First-principles data

At the DFT-r2SCAN level, GaBiSe2Te [P3m1, No. 156] (+1.6% biaxial strain in the (0001) plane) shows a near-Fermi-level density of states (DOS, window half-width ≈ 0.2 eV) of 0.051 states/eV per atom. According to EV93, Mg2Hg3ZnS6 [P3m1] (at 1 GPa) has a m_h* (harmonic average over directions) of 0.472 m₀. At the SCAN level, Mn3Sn2O2 [R-3m] (remark: doubtful) shows an E_f of -0.82 eV per atom. At the DFT-PBEsol level, Ni6Pd2Sn3Sb [Pmm2] shows a V/N of 15.8 Å3/atom. At the DFT-r2SCAN level, MgCdZnSe3 [P63mc, No. 186] shows a m_h* (harmonic average over directions) of 0.515 m₀ and a 50th-percentile optical transition energy of 5.961 eV. According to PET-OMat-S (machine-learned potential), TiMnFe2Ir2Al2 [I-4, No. 82] has a transverse elastic wave velocity in the polycrystal of 3.087 km s⁻¹ and an elastic Debye temperature θ_D of 434.4 K. At the PET-MAD-S 1.6 (machine-learned potential) level, Cu2C3S3 [P-1] shows a compression modulus of 54 GPa. According to TM, VMoNi8 [P4/m, No. 83] (+1.6% uniaxial strain along [100]) has a near-Fermi-level density of states (DOS, window half-width ≈ 0.2 eV) of 1.161 states/eV per atom. At the BEEF-vdW level, AgHf2N3 [P-3m1] (on the lattice of NaHf2N3) shows a second-order elastic constant C11 of 372.7 GPa, a second-order elastic constant C12 of 148.9 GPa, a second-order elastic constant C13 of 94.98 GPa, a second-order elastic constant C33 of 210.5 GPa and a second-order elastic constant C44 of -32.00 GPa. At the DFT-PBEsol level, CsMg2Cd2As3 [P4mm, No. 99] shows a m_h* (harmonic average over directions) of 0.332 m₀, a Hill-averaged shear modulus G_H of 18.10 GPa, a Young's modulus (Voigt–Reuss–Hill average) of 45.12 GPa, an E − E(P-4m2) of 14.06 meV/atom and a polycrystalline Poisson's ratio ν (Hill average) of 0.246. According to DSH, ZnAl4As4S [R3m, No. 160] has a theoretical min. direct gap of 2.527 eV. According to DFT (LDA), Sr3PtAl2InGe2 [Amm2, No. 38] (remark: doubtful: it includes the strain energy of another functional's geometry) has an E_f of -0.71 eV per atom.